K2BaHg2Se4 [C2/m] by r2SCAN+rVV10 → ΔH_f -1.1 eV atom⁻¹
Sr2Cu2CoAlO7 [Ima2] by r2SCAN+U → principal EFG component V_zz at the Al site -2.73 ×10²¹ V/m², EFG asymmetry parameter η at the Al site 0.06, absolute value of the nuclear quadrupole coupling constant of aluminum 9.69 MHz, highest-frequency Al NQR line 2.91 MHz
NiRh2Pt6 [C2/m] by r2SCAN meta-GGA → Ni-projected spin moment magnitude from a calculation with spin-orbit coupling 1.21 μ_B, Rh-projected spin moment magnitude from a calculation with spin-orbit coupling 0.90 μ_B, Pt-projected spin moment magnitude from a calculation with spin-orbit coupling 0.21 μ_B
Fr2CaH4 [I4/mmm] by r2SCAN meta-GGA → shortest Ca–H bond length 2.29 Å, shortest Fr–H bond length 3.26 Å
LaCo5 [Imma] by r2SCAN meta-GGA → worst-axis resistivity scaling figure of merit ρ_0 × λ 19.1 ×10⁻¹⁶ Ω m², charge-current spin polarization P_j 58 %
Sr2Au4AlSn3 [P-4m2] by r2SCAN meta-GGA → L* (CIELAB colour) 80, colour parameter a* -3, yellowness (b*) 6, C* value in CIELAB color space 7
Ba3Ni7B2 [R-3m] by r2SCAN meta-GGA → Ba 5d partial density of states at the Fermi level per eV per Ba atom 0.26, Ni 3d partial density of states at the Fermi level per eV per Ni atom 0.37, B 2p partial density of states at the Fermi level per eV per B atom 0.31
HgPdF4 [P2_1/c] by r2SCAN meta-GGA → hole mass 5° off [10−1] 2.3 m_0, hole effective mass along b 4.1 m_0, hole mass 4° off [101] 4.1 m_0
GdPoAt [Pmmn] by r2SCAN+rVV10 shifted to the HSE06 gap → static index of refraction (electronic only) 2.71, clamped-ion dielectric permittivity ε(∞) 7.34, refractive index at 589 nm 3.34, birefringence in the long-wavelength limit 0.263, double refraction for 589 nm light 0.758, E_onset (direct absorption, α = 1/μm) 2.07 eV
GdZnSn2 [P4/nmm] by r2SCAN meta-GGA → shortest Zn–Sn bond length 2.79 Å, Sn–Sn nearest-neighbor distance 3.08 Å, shortest Gd–Sn bond length 3.16 Å
Ni2(SeO3)F2 [Pnma] by r2SCAN+U → density of states effective mass for electrons 1.8 m_0, effective density of states in the conduction band at 300 K 5.9e+19 cm^-3, energy of the next same-spin conduction band above the lowest conduction band 0.16 eV, m_h* 5.8 m_0, density of states effective mass of holes 10 m_0, effective density of states in the valence band at 300 K 8.1e+20 cm^-3
Sr2H3I [P-3m1] by r2SCAN meta-GGA → average Bader volume of Sr 18.9 Å^3, average Bader volume of H 12.0 Å^3, average Bader volume of I 45.5 Å^3
ScTa3Ru4 [Pmmm], recoil-free γ-ray resonance absorption by ruthenium-99 by r2SCAN meta-GGA → average isomer shift relative to Ru metal -0.05 mm/s
Mg4IrIn [C2/c], 193Ir Mössbauer spectrum by r2SCAN meta-GGA → Ir Mössbauer isomer shift with respect to iridium metal 1.05 mm/s
Y5Ga2Ge [I4/mcm] by r2SCAN meta-GGA → worst-axis resistivity scaling figure of merit ρ_0 × λ 46.0 ×10⁻¹⁶ Ω m²
Cs3TlFe2Cl8 [C2] by r2SCAN+U+rVV10 shifted to the HSE06 gap → 589 nm refractive index along an indicatrix axis inclined at 5° to a 1.75, refractive index n_b at 589 nm 1.76, principal refractive index at 589 nm (axis nearly normal to the ab plane) 1.77